crystal & symmetry & case & theory & result \\
\hline
BrHHfSe & No. 160 & - & MACE-MPA-0+D3(BJ) (machine-learned potential) & min. optical phonon freq. at Γ (imag. as negative) 117.7 cm^-1 \\
AsK$_{2}$Pb$_{2}$Sb (11$\bar{2}$0) surface & No. 156 & 4.4 Å film & HISS & electron affinity χ 1.7 eV \\